{"compound": "CoGe3Pd2Ti3", "space_group": "#38", "system": "+0.5% (001) biaxial strain", "method": "r²SCAN", "DOS within ~0.2 eV of EF [states/eV per atom]": 0.754, "strain energy Es [meV atom⁻¹]": 0.538, "⟨σ∥⟩ (tension positive) [GPa]": 1.260}
{"compound": "SmPt2Zn2", "space_group": "P4/mmm", "method": "mTASK", "DOS within ~0.2 eV of EF [states/eV per atom]": 1.246, "DOS spin polarization near EF [%]": 79.58}
{"compound": "L10 RhV", "system": "uniaxially strained by -1% along [100]", "method": "r²SCAN", "DOS within ~0.2 eV of EF [states/eV per atom]": 1.029, "mean Fermi velocity ⟨vF⟩ [10⁵ m/s]": 4.628, "strain energy Es [meV atom⁻¹]": 1.475, "uniaxial normal stress (compression negative) [GPa]": -3.357}
{"compound": "rock salt titanium carbide", "system": "uniaxially strained by +0.5% along [110]", "method": "PBEsol", "DOS within ~0.2 eV of EF [states/eV per atom]": 0.150, "strain energy Es [meV atom⁻¹]": 0.317, "uniaxial normal stress (compression negative) [GPa]": 2.150, "mean Fermi velocity ⟨vF⟩ [10⁵ m/s]": 5.557}
{"compound": "silicon carbide (SiC)", "space_group": "#115", "system": "-1% (001) biaxial strain", "method": "HSE06", "DOS within ~0.2 eV of EF [states/eV per atom]": 0.152}
{"compound": "Au2BaP2", "space_group": "#139", "method": "PBEsol", "DOS within ~0.2 eV of EF [states/eV per atom]": 0.222}
{"compound": "C3Sn2Zr5", "space_group": "#166", "method": "r2SCAN+SOC", "DOS within ~0.2 eV of EF [states/eV per atom]": 0.275}
{"compound": "bcc tungsten", "system": "uniaxially strained by -1.5% along [111]", "method": "WC", "DOS within ~0.2 eV of EF [states/eV per atom]": 0.462, "mean Fermi velocity ⟨vF⟩ [10⁵ m/s]": 8.072, "strain energy Es [meV atom⁻¹]": 4.924, "uniaxial normal stress (compression negative) [GPa]": -6.499}
{"compound": "dizirconium silicide (Zr2Si)", "space_group": "#140", "method": "HSE06", "DOS within ~0.2 eV of EF [states/eV per atom]": 0.386}
{"compound": "Ir7Pb", "space_group": "#225", "method": "HSEsol", "remark": "doubtful", "DOS within ~0.2 eV of EF [states/eV per atom]": 0.469}
{"compound": "MoO6V2", "space_group": "#162", "system": "+1.2% (0001) biaxial strain", "method": "PBEsol", "DOS within ~0.2 eV of EF [states/eV per atom]": 0.450, "DOS spin polarization near EF [%]": 46.74, "highest spin moment of any atom [μ_B]": 1.329, "strain energy Es [meV atom⁻¹]": 2.708, "⟨σ∥⟩ (tension positive) [GPa]": 4.017}
{"compound": "Co2CuNb", "space_group": "#139", "system": "in the unit cell of MoCo2Cu", "method": "r²SCAN", "DOS within ~0.2 eV of EF [states/eV per atom]": 0.712, "mean Fermi velocity ⟨vF⟩ [10⁵ m/s]": 3.384, "highest spin moment of any atom [μ_B]": 0.002}